Compound, System, Theory, Result
gaseous ReEt(CO)5, -, PBE0-D3(BJ), shortest Re-C distance (centre to ligand) 1.962 Å; longest Re-C distance (centre to ligand) 2.292 Å; intrinsic atomic orbital charge on the central Re 0.48 e; Bader charge on the central Re 1.33 e
gaseous ReCp(CO)2(thf), thf: tetrahydrofuran, PBE0-D3(BJ), shortest Re-C distance (centre to ligand) 1.883 Å; longest Re-C distance (centre to ligand) 2.320 Å; Re-O distance (centre to ligand) 2.195 Å; intrinsic atomic orbital charge on the central Re 0.60 e; Bader charge on the central Re 1.21 e
gaseous ReCp(CO)2(PMe3), -, PBE0-D3(BJ), shortest Re-C distance (centre to ligand) 1.888 Å; longest Re-C distance (centre to ligand) 2.310 Å; Re-P distance (centre to ligand) 2.314 Å; intrinsic atomic orbital charge on the central Re 0.40 e; Bader charge on the central Re 1.01 e
gaseous ReCp(vtms)(CO)2, vtms: vinyltrimethylsilane, PBE0-D3(BJ), shortest Re-C distance (centre to ligand) 1.884 Å; longest Re-C distance (centre to ligand) 2.338 Å; intrinsic atomic orbital charge on the central Re 0.67 e; Bader charge on the central Re 1.22 e